- Zn₃SSeTe (Cm): GGA-PBEsol (remark: without LO-TO splitting) highest optical phonon frequency at Γ 303 cm⁻¹